Task: estimate the DFT (r2SCAN) result for PdCu4Zn2 in I4/mmm.
Answer: volume per atom 12.5 Å^3/atom

Task: estimate the r2SCAN+rVV10 result for W2SBr2 in Cmcm.
Answer: D_calc 8.02 g/cc, energy above the convex hull of competing phases 57 meV/atom and cohesion energy 5.11 eV atom⁻¹

Task: estimate the hybrid DFT (HSE06) result for Th2COCl2 in P-4m2.
Answer: computed smallest direct gap 2.83 eV

Q: What does DFT (r2SCAN) give for strontianite (strontium carbonate)?
A: The magnetic moment per atom is 0.00 Bohr magnetons per atom.

Task: estimate the HSE06, on the structure from r2SCAN result for NaSbBr2F2 in P-1.
Answer: electronic contribution to the relative permittivity at the HSE06 level 3.29

Q: What does r2SCAN+rVV10 give for HgPb5Bi2 in Pmmm?
A: The D_calc is 11.39 g/cc, the energy above the convex hull of competing phases is 23 meV/atom, the cohesion energy is 2.63 eV atom⁻¹ and the density of states at the Fermi level is 0.42 per eV per atom.

Task: estimate the hybrid DFT (HSE06) result for aurous sulfide (Au2S) in Pbcm.
Answer: computed E_gap 2.19 eV

Q: What does phonons alone in r2SCAN, at 300 K give for KRh2B2 in I4/mmm?
A: The mean free path of conduction electrons at 300 K with the r2SCAN meta-GGA is 11.1 nm.

Q: What does anisotropic Eliashberg theory in PBEsol give for Lu3ScPb2Te2 in R3m?
A: The superconducting critical temperature Tc (anisotropic Migdal–Eliashberg) is 0.0 K.

Q: What does DFT (r2SCAN) give for KSb(PO4)2 in R-3?
A: The clamped-ion dielectric permittivity ε(∞) is 2.71.

Q: What does DFT (r2SCAN) give for CaMgAg2 in P4/mmm?
A: The volume per atom is 21.5 Å^3/atom.

Q: What does HSE06+D3 give for LiAsTe2 in R-3m?
A: The clamped-ion dielectric permittivity ε(∞) is 21.20, the lowest optical phonon frequency at Γ is -32 cm-1 and the maximum zone-center phonon frequency with LO-TO splitting is 326 cm-1.

Task: estimate the DFT (r2SCAN) result for CsGaOCl2 in Pbcm.
Answer: D_calc 3.61 g/cc, energy above the convex hull of competing phases 54 meV/atom and cohesion energy 3.75 eV atom⁻¹

Q: What does r2SCAN+rVV10 give for Na4SnW3O12 in Cc?
A: The D_calc is 5.30 g/cc, the energy above the convex hull of competing phases is 78 meV/atom and the cohesion energy is 5.57 eV atom⁻¹.

Task: estimate the DFT (PBEsol) result for CaHf2N3 in P63/mmc.
Answer: formation energy per atom -1.77 eV atom⁻¹

Task: estimate the DFT (PBEsol) result for KTiO2 in R-3m.
Answer: volume per atom 12.0 Å^3/atom

Task: estimate the isotropic Eliashberg theory in r2SCAN result for ordered SnSb0.5As0.5 in R-3m.
Answer: superconducting transition temperature from isotropic Eliashberg theory 1.6 K

Task: estimate the r2SCAN+rVV10 result for strontium hydride bromide (SrHBr) in P4/nmm.
Answer: magnetic moment per atom 0.00 Bohr magnetons per atom

Q: What does DFT (r2SCAN) give for SrCu2O2 in Fmmm?
A: The magnetic moment per atom is 0.00 Bohr magnetons per atom.

Q: What does r2SCAN, of the electrons alone, at long wavelengths give for LiAgSn2Te3 in R3m?
A: The birefringence is 0.712 and the refr. index is 4.610.

Q: What does DFT (r2SCAN) give for Ca5P8 in C2/m?
A: The volume per atom is 22.5 Å^3/atom.

Task: estimate the DFT (r2SCAN) result for lead hafnium oxide (PbHfO3) in Ima2.
Answer: high-frequency dielectric constant ε∞ (r2SCAN) 5.56

Q: What does DFT (r2SCAN) give for CeNiAsN in P4/nmm?
A: The magnetic moment per atom is 0.00 Bohr magnetons per atom.

Q: What does r2SCAN+rVV10, harmonic give for BaCdSbH in P4/nmm?
A: The maximum phonon energy ħω_max (r²SCAN) is 878 cm-1, the wavenumber of the largest imaginary mode at the r²SCAN level (written as negative, 0 if absent) is 0 cm-1, the lowest Γ-point optical phonon frequency (r2SCAN, negative if imaginary) is 49 cm-1, the Ba phonon band center from r2SCAN is 84 cm-1, the r2SCAN rms vibrational amplitude of Ba per Cartesian direction at 0 K is 0.0414 angstrom and the r²SCAN average force constant of barium is 69 N/m.

Q: What does r2SCAN+rVV10 give for Li3Br3(ClO2)2 in P2?
A: The formation energy per atom is -0.79 eV atom⁻¹.

Q: What does DFT (LDA) give for Li5S2Br in P3m1?
A: The TD-DFT optical penetration depth δp at λ = 30.4 nm is 386.9 nm, the TD-DFT optical penetration depth δp at λ = 58.4 nm is 26.5 nm, the TDDFT reflectance at 30.4 nm is 0.10 %, the TDDFT reflectance at 58.4 nm is 3.9 % and the optical penetration depth at 30.4 nm divided by that at 58.4 nm is 14.6.

Task: estimate the r2SCAN+rVV10 result for NaLi3MoO5 in Cc.
Answer: volume per atom 10.0 Å^3/atom

Task: estimate the r2SCAN+rVV10 result for Mg4Hg3F12 in R3.
Answer: volume per atom 15.2 Å^3/atom

Q: What does DFT (r2SCAN) give for Li9B18P in Amm2?
A: The formation energy per atom is -0.30 eV atom⁻¹.

Task: estimate the DFT (LDA) result for zinc carbide (ZnC2) in P-3m1.
Answer: magnetic moment per atom 0.00 Bohr magnetons per atom

Task: estimate the DFT (r2SCAN) result for ScHfBeAl3 in R-3m.
Answer: volume per atom 16.4 Å^3/atom

Q: What does DFT (r2SCAN) give for BaLa2CdO5 in I4/mcm?
A: The formation energy per atom is -2.91 eV atom⁻¹.